Computed values

Task: estimate the HSE06+D3 result for VSe2 [R3m].
Answer: maximum local spin moment 1.246 μB

Q: What does r2SCAN give for a cobalt-for-nickel substitution (CoNi) in ScNi4Cd [F-43m, no. 216] (1 in 16) (remark: doubtful: two programs disagree under PBEsol)?
A: The maximum local spin moment is 1.737 μB.

Q: What does PBEsol give for the (010) surface plane of NaMn3O6 [C2/m, no. 12] (8.4 Å film)?
A: The maximum local spin moment is 3.128 μB.

Task: estimate the mTASK result for YMn3Al2Ga2O12 [C2/m, no. 12] (remark: not the ground state).
Answer: maximum local spin moment 3.966 μB

Q: What does HISS give for the (11-20) surface plane of CsMnBiCl6 [P312, no. 149] (13.7 Å film)?
A: The maximum local spin moment is 4.632 μB.

Task: estimate the PBEsol result for the (100) surface plane of Mn4CuO8 [C2/m, no. 12] (7.6 Å film).
Answer: maximum local spin moment 3.298 μB

Task: estimate the HISS result for an atomically thin sheet of vanadyl dibromide (VOBr2) [Immm, no. 71] (2 layers).
Answer: maximum local spin moment 0.900 μB

Task: estimate the r²SCAN+rVV10 result for HCuTlSeO5 [P21/m] (remark: not the ground state).
Answer: maximum local spin moment 0.685 μB